According to HISS, Ga4AlN3P2(100) surface (space group C2, no. 5) (3.8 Å slab) has an ionization potential of 5.16 eV.
According to HISS, Pd4Au3(010) surface (space group Immm, no. 71) (3.9 Å slab) has a WF of 5.00 eV.
According to DFT-PBEsol, vanadium replacing Cr in MoCr2 (space group Fd-3m, no. 227) (1/16 substitution) has a N(E) within ~0.4 eV of EF of 1.325 states/eV per atom.
According to PET-OMat-S (machine-learned potential), Sc3CAs (space group Cmcm, no. 63) has an enthalpy of formation of -0.89 eV atom⁻¹.
According to DFT-PBEsol, Mo2Pd3(110) surface (space group I4/mmm, no. 139) (7.7 Å slab) has a γ_surf of 2.45 J/m².
According to DFT (LDA), the (11-20) surface of BeZn4S3Te2 (space group R3m) (7.9 Å film) (remark: doubtful: it includes the strain energy of another functional's geometry) has a γ_surf of 0.29 J/m².
According to PBEsol+D3(BJ), a two-dimensional (2D) nanosheet of InSiS3 (space group C2/m, no. 12) (N = 2 layers) has an electron affinity χ of 4.24 eV.
According to TPSSh, CdGeAsP (space group I212121, no. 24) has a median optical transition energy E_med of 4.006 eV.
At the DFT (LDA) level, neutral antisite Hf on the Sn sublattice (HfSn) (site 1 of 2) in HfSn2GeO8 (space group Cm, no. 8) (36-atom supercell, referenced to the pure elements) (remark: doubtful: it includes the strain energy of another functional's geometry) shows an energy of formation of -5.62 eV.
According to PBEsol+DMFT, Zr2Ti2N3 (space group C2/m) has a maximum long-time d-shell magnetic moment in the paramagnetic phase of 0.080 Bohr magnetons, a largest instantaneous d-shell moment m_inst of 1.481 Bohr magnetons and a quasiparticle mass enhancement of 1.094.
According to DFT (r2SCAN), the (110) surface of MgRuCoSi (space group F-43m) (12.3 Å film) has an avg. NN distance rNN of 2.454 angstrom, an extent of the slab's atomic coordinates along the surface normal of 11.31 angstrom and a shortest interatomic distance of 2.375 angstrom.
At the CAM-B3LYP level, Mn replacing Cu (MnCu) in AgCu2PSe4 (space group I-42m, no. 121) (1/8 substitution) (remark: doubtful: the moment doesn't fit the electron count, so bands are partly filled on this k-mesh) shows a calculated width of the largest electronic gap close to EF of 1.995 eV, a calculated E_LUMO − E_HOMO of 0.000 eV, a total magnetic moment per cell of 4.25 Bohr magnetons and a maximum site-projected spin moment of 4.364 Bohr magnetons.
According to PET-OMAD-S (machine-learned potential), Ta2NbVO10 (space group P-4m2, no. 115) has a bulk modulus K of 113 GPa.
According to DFT (LDA), CrTi2MoN4 (space group P3m1, no. 156) (remark: doubtful: the average over energy may be far from the value at the Fermi level itself, and can even change the other way) has a N(E) within ~0.2 eV of EF of 0.639 states/eV per atom.
At the B3PW91 level, a neutral Li vacancy (VLi) in RbLi2F3 (space group I4/mmm, no. 139) (supercell size: 30 atoms) shows a calculated E_LUMO − E_HOMO of 0.000 eV, a total magnetic moment per cell of 1 Bohr magnetons and a maximum site-projected spin moment of 0.140 Bohr magnetons.
According to hybrid DFT (HSE06), Zr2TiV3N8 (space group Cm, no. 8) (remark: doubtful: the cell and its end members may not have kept one structure) has an energy relative to the composition-weighted average of ZrTi2N4 and ZrV2N4 in their Cmcm forms of -16.85 meV atom⁻¹.